Formula  Symmetry  System  experiment  Functional  Remark  Result
ScTaGe4  F222  -  -  SevenNet-l3i5 (machine-learned potential)  -  formation energy -0.4 eV per atom
ordered Na0.25Li0.75F  Pm-3m  -  -  PBE+D3  -  volume 10 Å³ per atom
tetradymite (Bi2Te2S)  R-3m  sheet, 1 layer  -  LDA (VWN)  -  hole mass (harmonic mean over directions) 0.344 m_e
(0001) elemental ruthenium surface  -  t_film = 12.7 Å  -  DFT-PBE  -  surface energy 2.6 J/m²
antimony selenide bromide  Pnma  -  band gap = 1.84 eV (SbSI type)  DFT-PBEsol  -  calculated widest gap near the Fermi level 1.223 eV; calculated gap between filled and empty levels 1.223 eV
GeSc2Se2Te2  Pmm2  -  -  MACE-MPA-0 (machine-learned potential)  -  volume 27 Å³ per atom
Zn2PBr  P3m1  atomically thin sheet, 1-layer  -  SevenNet-l3i5+D3(BJ) (machine-learned potential)  -  cleavage energy 0.3 J/m²
HfCoNiSi2  I-4m2  -  -  PBE+rVV10L  doubtful: it includes the strain energy of another functional's geometry  formation energy -0.8 eV per atom